First-principles data

Compound; Case; Theory; Remark; Result
trisilylamine adsorbed on fluorinated α-Al2O3(0001), with 15.3 bridging F per nm²; coverage 0.73 per nm², intact; rev-vdW-DF2//r²SCAN+rVV10; not checked against measurements; ΔE_ads (negative means binding) -0.36 eV
SiH₂I₂ on the dehydroxylated, siloxane-bridged α-quartz SiO₂(0001) surface; coverage 0.70 per nm², intact; RPBE-D3//r²SCAN+rVV10; not checked against measurements; ΔE_ads (negative means binding) -0.36 eV
HCl adsorption on chlorinated monoclinic HfO₂(-111) bearing 2.3 μ1-Cl and 6.9 μ2-Cl per nm²; coverage 0.76 per nm², intact; rev-vdW-DF2//r²SCAN+rVV10; not checked against measurements; ΔE_ads (negative means binding) -0.26 eV
Ti(NMe2)4 adsorbed on Si(100)-(2×1), with one H on each dimer atom; coverage 0.85 per nm², intact; ωB97M-V//r²SCAN+rVV10; not checked against measurements; ΔE_ads (negative means binding) -0.76 eV
Ru(dmpd)2 adsorbed on Ru(0001) precovered with 7.5 NH per nm²; 1.59 nm² cell, dmpd: 2,4-dimethylpentadienyl; RPBE//rev-vdW-DF2; the same calculation in rev-vdW-DF2 missed its lab check on clean surfaces; binding energy to the surface (negative if bound) 1.38 eV
RuCp2 adsorbed on β-Si3N4(0001) with 6.0 OH and 6.0 NH per nm²; coverage 0.67 per nm², intact; ωB97M-V//r²SCAN+rVV10; "not checked against measurements; the surface is metastable, as it has a lower form"; ΔE_ads (negative means binding) -0.69 eV
Al(CH₃)F₂/Mo(321); -; RPBE//rev-vdW-DF2; the same calculation in rev-vdW-DF2 missed its lab check; "binding energy to the surface (negative if bound) -1.57 eV; formation energy taking Al(s), CH₄(g), HF(g) and H₂(g) as the reference states -3.45 eV"
MeOH adsorbed on Si0.5Ge0.5(100), with OH on each dimer's Si and H on its Ge, on alternate sides of the row; coverage 0.82 per nm², intact; RPBE-D3//r²SCAN+rVV10; "not checked against measurements; one random arrangement of the alloy"; ΔE_ads (negative means binding) -0.61 eV
HfF₄/hydroxylated anatase TiO₂(001), terminal OH density 4.7 nm⁻²; coverage 0.78 per nm², intact; r²SCAN+rVV10; "not checked against measurements; the real surface's reconstruction is left out"; ΔE_ads (negative means binding) -2.49 eV
Zr(NMe2)4 adsorbed on fluorinated wurtzite ZnO(10-10), with 11.9 F per nm²; coverage 0.50 per nm², intact; RPBE-D3//r²SCAN+rVV10; "not checked against measurements; the surface is metastable, as it has a lower form; a bond of the surface opens"; ΔE_ads (negative means binding) -2.52 eV